First-principles data

formula  space group  case  theory  remark  result
Ta2Nb3VN6  P-6m2, hexagonal  -  r2SCAN  -  a 2.938 Å; unit-cell parameter c 16.55 Å; mass per unit volume 10.41 g/cc; ⟨dNN⟩ 2.179 Å
ScGe2TaO8  I-4, tetragonal  -  r2SCAN  -  calculated minimum direct band gap 4.139 eV
MgSn2S2Se  Immm, orthorhombic  same cell size and shape as MgPb2S2Se  r²SCAN0  -  calculated minimum direct band gap 1.944 eV
ZrAuZn  I4mm, tetragonal  -  PBEsol  -  mass per unit volume 11.29 g/cc; ⟨dNN⟩ 2.747 Å; a 3.165 Å; unit-cell parameter c 10.39 Å; mean Zn-site bond distance (CN = 10) 2.858 Å
TaVGa2  Amm2, orthorhombic  -  r²SCAN+SOC  -  V/N 15.3 Å³ per atom
Ru2PtPd  P4/mmm, tetragonal  -  PBEsol  -  density of states within about 0.2 eV of the Fermi energy 1.500 states/eV per atom; mean Fermi speed 3.699 10⁵ m/s; G_VRH 144.4 GPa; Young's modulus E in the Hill approximation 372.3 GPa; stiffness matrix element C11 453.6 GPa; stiffness matrix element C12 197.7 GPa
Y2Sc2AlN5  R3m  +1% uniaxial strain along [1-100]  PET-OMAD-S+D3(BJ) (machine-learned potential)  -  V/N 11.6 Å³ per atom
iron digermanide (FeGe2)  P42/mnm, tetragonal  -  evGW0@r²SCAN  -  calculated minimum direct band gap 0.870 eV
HfZrSnTe6  P312, trigonal  -  r2SCAN  doubtful: it includes the strain energy of another functional's geometry  heat of formation -0.68 eV atom⁻¹
RuPt  P-3m1  -  r2SCAN  -  basal-plane ρλ 4.285 10⁻¹⁶ Ω m²; out-of-plane (c-axis) ρλ product 8.739 10⁻¹⁶ Ω m²
ZnSc2HfO6  R-3, rhombohedral  -  r2SCAN  -  mass per unit volume 5.878 g/cc; ⟨dNN⟩ 2.064 Å; a 5.417 Å; unit-cell parameter c 14.34 Å; mean Zn-site bond distance (CN = 6) 2.131 Å
Cs3La3TeS5  Cm, monoclinic  -  vdW-DF  doubtful: it includes the strain energy of another functional's geometry  ΔH_mix relative to CsLaTe2 (R3m) and CsLaS2 (R3m) 19.11 meV atom⁻¹
Lu6N3S2O  C2/m, monoclinic  -  SevenNet-l3i5 (machine-learned potential)  -  V/N 15.2 Å³ per atom
Fr2WOCl5  I4mm, tetragonal  at a pressure of 8 GPa  HSE06  -  density of states within about 0.2 eV of the Fermi energy 0.314 states/eV per atom
Cu4SiGeTe6  Cm, monoclinic  -  r2SCAN  -  density of states within about 0.4 eV of the Fermi energy 0.199 states/eV per atom; Γ-point frequency of the computational cell's topmost phonon branch 343.5 cm-1; ΔH_mix relative to Cu2GeTe3 (Imm2) and Cu2SiTe3 (Imm2) -0.932 meV atom⁻¹
NiCuAl  Cmcm, orthorhombic  biaxial ε∥ = -2.4%, (010) plane  PET-OMat-S (machine-learned potential)  -  energy relative to the unstrained structure 12.96 meV atom⁻¹; half-trace of the in-plane stress tensor (compression negative) -7.440 GPa